Simulation summary

[PBEsol] TiCo2Pt in Cmmm: mean density of states in a window of roughly ±0.4 eV centred on EF = 1.002 states/eV per atom, spin polarization P close to the Fermi level = -35.83 %, maximum spin magnetic moment on a single atom = 0.881 Bohr magnetons
[BLYP] BaLaZn4 in P6/mmm, hexagonal: mean density of states in a window of roughly ±0.4 eV centred on EF = 0.856 states/eV per atom
[LDA] RuSn in Pm-3m, cubic (remark: doubtful): mean density of states in a window of roughly ±0.4 eV centred on EF = 0.443 states/eV per atom
[HSEsol] Ta2NbRu6Pt3 in C2/m, monoclinic, at 8 GPa: mean density of states in a window of roughly ±0.4 eV centred on EF = 0.451 states/eV per atom
[LDA] Cs2ZnCl3F2 in Amm2, orthorhombic (remark: doubtful: it relaxed to a cell whose proportions differ from the given one's by over 8%): mean density of states in a window of roughly ±0.4 eV centred on EF = 0.703 states/eV per atom
[PBEsol] LaGe5 in Immm, orthorhombic: mean density of states in a window of roughly ±0.4 eV centred on EF = 0.418 states/eV per atom
[SCAN+rVV10] hcp calcium: mean density of states in a window of roughly ±0.4 eV centred on EF = 1.345 states/eV per atom
[v2-sregTM] TiCo3 in R-3m, rhombohedral: mean density of states in a window of roughly ±0.4 eV centred on EF = 0.923 states/eV per atom, spin polarization P close to the Fermi level = -75.02 %, maximum spin magnetic moment on a single atom = 1.152 Bohr magnetons